* single Pd adatom on a 1-ML pseudomorphic Pd film on Cu(111): transition-state theory on r2SCAN+rVV10 (remark: not checked against measurements; the adatom is metastable, as it's lower once it enters or rearranges the surface; a lower route may have been missed; the added element's arrangement is assumed; the prefactor is assumed, and may be tenfold off) Γ_hop per path in the easiest direction at 25 °C 2.7e+09 s⁻¹, Γ_hop per path in the easiest direction at 100 °C 1.6e+10 s⁻¹, Γ_hop per path in the easiest direction at 250 °C 1.3e+11 s⁻¹, Γ_hop per path in the easiest direction at 400 °C 4.5e+11 s⁻¹